Simulation summary

Task: estimate the rev-vdW-DF2//r2SCAN+rVV10 result for the reaction O-H* + Co(acac)2 → O-Co(acac)* + Hacac (first ligand exchange) on α-cristobalite SiO2(101) with 4.9 single silanols per nm² (1.63 nm² cell) (remark: not checked against measurements; a structure isn't fully relaxed).
Answer: pre-reaction adsorption energy, negative when bound -1.00 eV, overall reaction energy, from separated reactants to separated products 0.29 eV, ΔE_rxn from the separated reactants to the separated products, at the most favourable site found -0.01 eV and energy change from separated reactants to products still adsorbed on the surface -0.61 eV

Q: What does PBEsol on HSE06 geometries give for a nearest-neighbor Be_{Si}–B_{C} pair in 4H-carborundum (P6₃mc, #186) (4H polytype, charge 0, spin 1/2, on the hexagonal site of Si and the quasi-cubic site of C, about Cs symmetry, nucleus: B with 3 Si at 1.93 to 1.96 Å, part of the defect and with the most spin) (remark: this charge is never the stable one; probably depends on the cell's size)?
A: The ¹¹B Fermi contact term A_iso is 2.27 MHz, the b(¹¹B) (A∥ = a + 2b) is 8.57 MHz, the ¹¹B quadrupolar coupling constant CQ is 4.73 MHz and the Voronoi spin population of the atom is 0.109 electrons.

Q: What does ωB97M-V/SMD//B3LYP-D4 give for Si–Si bond cleavage by water in the Si cluster model SiF₃-Si(OH)₃ in the aqueous phase (pure water, 3 explicit water molecules added, via the associative pathway) (remark: this method missed its lab check; the change with temperature is unreliable)?
A: The maximum Gibbs energy rise from the reactants or any minimum to a later transition state at 80 °C is 98.1 kJ/mol, the common logarithm of the transition-state theory (TST) rate per bond per second in pure water at 80 °C is -1.6, the maximum Gibbs energy rise from the reactants or any minimum to a later transition state at 160 °C is 113.1 kJ/mol and the common logarithm of the transition-state theory (TST) rate per bond per second in pure water at 160 °C is -0.7.

Q: What does ωB97M-V//ωB97X-D3(BJ) give for gaseous W(GeH3O)(OH)Cl2?
A: The ground-state spin multiplicity is 3.

Task: estimate the B3LYP-D4/C-PCM with no outer waters result for [Ce(C₂H₃O₃)(H₂O)₇]2+ in water (dodecahedral, doublet, ligand bound by 1 carboxyl O, protonated at alcohol O; ligand, in any protonation state: glycolate).
Answer: bond length r(O-H) at the H bearing the most positive charge 0.971 Å, zero-point vibrational energy (ZPVE) 582.9 kJ/mol and co-ordination number of the cerium centre 8

Task: estimate the r²SCAN result for MgZnO2 (Pmc21) with Sb on 6.25% of the Mg sites (1.3×10²¹ cm⁻³) (ordered alloy, periodic array of neutral dopants, at the undoped r2SCAN lattice, site symmetry m) (remark: the same calculation in HSE06 missed its lab check; another form is close in energy, and other methods may prefer it).
Answer: SOC-induced change in the optical effective mass (undoped host, rigid-band approximation, same electron concentration) 0.0 %

Task: estimate the r2SCAN+rVV10//rev-vdW-DF2 result for the reaction Rh(acac)(cod)* + O* → Rh(CH3C(O)CHC(CH2)O)(cod)* + OH* on Rh(211) precovered with 7.9 O per nm² (1.78 nm² cell, acac: acetylacetonate, cod: 1,5-cyclooctadiene) (remark: the same calculation in rev-vdW-DF2 missed its lab check on clean surfaces' barriers; the surface itself rearranges; the layer rearranges into a higher form than its reference, and a lower one may exist; the barrier may be too high, as the path starts above the reactants' lowest state; the slab's lower magnetic state isn't used).
Answer: Ea relative to separately adsorbed reactants 1.68 eV

Q: What does HSE06 on r2SCAN geometries give for a Ga atom (bonded to 5 O; 2.53 Å from the defect) at an O vacancy (charge +2; the missing O was bonded to 1 In and 2 Ga; nearest metals Ga at 2.5 Å, In at 2.7 Å, In at 3.4 Å, Ga at 3.6 Å and Ga at 3.7 Å) in amorphous ternary oxide containing indium and gallium in a mole ratio of 1 to 5 (remark: such values missed their lab check; a learned potential made the glass; includes a lasting rearrangement of the glass)?
A: The ⁷¹Ga QCC (C_Q) is 35.4 MHz.

Q: What does RPBE on rescaled r2SCAN geometries give for a free-standing 0.43 nm thick (10-10) film of Cu2Al3 (P-3m1) (4 atomic layers, both faces Al-terminated, 300 K, current along [1-210]) (remark: not checked against measurements)?
A: The ballistic conductance per unit width is 6.66 G₀/nm, the area-normalized ballistic conductance is 1.19 ×10¹⁵ S/m², the ballistic conductance per area normalized to the bulk value is 1.96 and the σ/σ_bulk (same constant τ) is 2.16.

Task: estimate the rev-vdW-DF2 result for the elementary step CCCCC* → CCCC* + C* on CoAl(110) with mixed Al/Co termination (remark: not checked against measurements).
Answer: ΔrE for separately adsorbed species -0.36 eV

Task: estimate the r2SCAN+rVV10 result for a surface Si atom (bonded to 4 N; 0.5 Å below the adsorbate-free surface's top heavy atom) beside reacted CHF3 (split into CHF (on N) and 2 × F (on Si)) on pristine (0001) facet of β-phase Si₃N₄ (surface concentration Γ = 0.67 nm⁻²) (remark: the surface is metastable, as it has a lower form; other products may be lower).
Answer: distance from Si to its nearest bonded N neighbour 1.68 Å and distance from Si to its farthest bonded N neighbor 2.00 Å

Task: estimate the r²SCAN result for a nearest-neighbor F_{O}–C_{O} pair in alpha-aluminum(III) oxide (R3̄c, #167) (charge -3, atom: F with 2 Al at 1.78 to 1.89 Å and 2 O at 2.26 to 2.28 Å, part of the defect) (remark: leaves out electrons in basins with no nucleus).
Answer: ground-state q_Bader(F) -0.97 e

Q: What does HSE give for an O atom (bonded to 3 Al at 1.79 to 1.85 Å; 2.3 Å from the defect's centre; 2.7 Å into the amorphous Al2O3 from the interface) at an O vacancy (charge +2; 2.8 Å into the amorphous Al2O3 from the interface) in a stack of Al₂O₃ on (001) silicon (remark: one small model of the interface; includes a wider rearrangement of the stack)?
A: The q_O (IAO, ground state) is -0.89 e.

Q: What does HISS give for Sc_{Hf} in hafnon (hafnium(IV) silicate) (spin-polarized, total moment 1 μB at charge state 0 and 0 μB at charge state -1) (remark: the same atoms are lower as another defect; from an extrapolated curve; such values missed their lab check)?
A: The structural relaxation energy of the q = 0 state from the atomic positions of the q = -1 state is 1.31 eV and the Huang–Rhys factor for lattice relaxation after the charge-state change -1 → 0, evaluated in charge state 0 is 33.

Q: What does r2SCAN+rVV10 give for the reaction Si-C + HCl → Si-Cl + H-C of one molecule with one Si-C bond in amorphous SiOCN with 11% H (modelled as Si40O40N18C10H14) (at one 1.98 Å bond picked for a low transition state, with the attacked Si bonded to 3 O and 1 C, and the leaving C to 2 H and 2 Si at angles of 101°, 102° and 140° to the bond) (remark: not checked against measurements; the glass is a bond-switching model; includes a lasting rearrangement of the glass)?
A: The ΔE(free molecule + empty glass → pre-reaction complex) is 0.17 eV.

Task: estimate the rev-vdW-DF2 with HSE06 band edges result for Tiᵢ in cubic MgZn₃Se₄ (P4̄3m, #215) (chemically ordered alloy, elemental reservoirs (Δμi = 0 for all species)) (remark: a lower state may be missing; not checked against measurements).
Answer: formation energy with the Fermi level at midgap 1.26 eV and preferred defect charge q with the electron chemical potential at mid-gap 2 e

Task: estimate the HSE result for a nearest-neighbor N_{O}–Hf_{Ge} pair in α-quartz germanium(IV) oxide (P3₁21, #152) (charge +1, spin 1, about C1 symmetry, nucleus: O with 1 Ge at 1.74 Å and 1 Hf at 1.92 Å, 2.76 Å from the atom with the most spin).
Answer: p-orbital spin population in the atom's PAW sphere 0.033 electrons

Task: estimate the rev-vdW-DF2 result for SiH₃Cl* dissociation to SiH₂Cl* + H* on the (111) face of Si-terminated CoSi₂ carrying 1.3 ⁱPr-amd per nm² (1.49 nm² cell, iPr-amd: N,N'-diisopropylacetamidinate) (remark: DFT didn't follow the whole path).
Answer: Si-H bond length in the transition state (breaking bond) 1.70 Å, absolute value of the transition-state imaginary frequency, frozen slab 156 cm⁻¹, net Bader charge of the adsorbate at the transition state -0.42 e and E_ZPE(TS) − E_ZPE(IS) -0.08 eV

Task: estimate the RPBE + transition-state theory with a kT/h prefactor result for a near-interface Si dangling bond backed by three N, Si₃N₄ on the polar faces of Al₀.₂₅Ga₀.₇₅N (1.0 Å into the amorphous Si3N4 from interface 2, the N face, (000-1), of Al0.25Ga0.75N against Si3N4, total charge 0, reaction: Si-H + H′2 → Si-H′ + HH′) (remark: one path at one site in one model; not checked against measurements).
Answer: log10(k_forward [s⁻¹]), ZPE included, at 125 °C -6.8, log10(k_forward [s⁻¹]), ZPE included, at 400 °C 1.5, log10(k_rev/s⁻¹) with zero-point energy correction at 125 °C -16.2 and log10(k_rev/s⁻¹) with zero-point energy correction at 400 °C -4.1

Task: estimate the r2SCAN+rVV10 result for polar orthorhombic (Pca21) HfO2 with Sr on 6.25% of the cation sites and compensating vacancies on 3.12% of the O sites ((111) film at -2% biaxial strain, one quasi-random Hf30Sr2O62 cell, lowest unconstrained path found for polarization reversal in 32 formula units).
Answer: transition-state volume per cation 32.77 Å³ and computed bandgap energy (at the transition state) 4.50 eV

Task: estimate the r²SCAN result for the polar Pca2₁ phase of HfO₂ with 3.12 cat.% Si and 3.12 cat.% Sn (stress-free, one SQS (Hf₃₀SiSnO₆₄), homogeneous switching, polar layers become spacers and spacers become polar) (remark: the same calculation in r2SCAN+rVV10 missed its lab check; another path to the same state is lower; real films switch at far lower fields).
Answer: intrinsic coercive field from the maximum slope of the switching path, forward 13.7 MV/cm and intrinsic coercive field for backward switching, from the steepest slope of the energy path 13.5 MV/cm

Task: estimate the LAK on r2SCAN geometries result for a Ga atom (bonded to 4 O; 3.80 Å from the defect) at an O vacancy holding one H (charge +1; as H on metal; the missing O was bonded to 2 Ga and 1 Zn; nearest metals Zn at 1.6 Å, Ga at 1.7 Å, Ga at 3.1 Å, Ga at 3.1 Å and Ga at 3.3 Å) in amorphous In-Ga-Zn oxide (In:Ga:Zn = 1:4:1) (remark: such values missed their lab check; a learned potential made the glass).
Answer: ⁷¹Ga QCC (C_Q) 23.6 MHz

Task: estimate the r2SCAN+rVV10 result for AbC AcB-stacked SnSSe on ZrS₂, with SnSSe ordered S-Sn-Se from the bottom (stacking written from the bottom layer up, anion sites capitalized, lattice mismatch fully accommodated by strain) (remark: not checked against measurements).
Answer: spacing of the atomic planes bounding the van der Waals gap 3.026 Å, potential step (top vacuum minus bottom vacuum) 322.5 mV, rigid-layer shear mode frequency 18.0 cm⁻¹, interlayer breathing mode of rigid layers 34.3 cm⁻¹ and electron transfer from the bottom layer to the top layer -0.12 ×10¹² cm⁻²

Task: estimate the HSE06 ΔSCF on r2SCAN+rVV10 geometries result for a Zr atom (in C9H17N2Zr; bonded to 2 N and 5 C, and to 2 N and Al of the surface) of reacted ZrCp(NMe2)3 (split into C9H17N2Zr (on Al and N) and C2H6N (on Al)) on clean AlN(101̄0) surface (surface concentration Γ = 0.59 nm⁻²) (remark: not checked against measurements; other products may be lower; less sure, as electrons probably drifted into a level that the hole pulls down; less sure for a transition metal in a compound).
Answer: Zr 3d5/2 BE shift relative to Zr with 3 N and 5 C neighbors in free ZrCp(NMe2)3 molecules 1.36 eV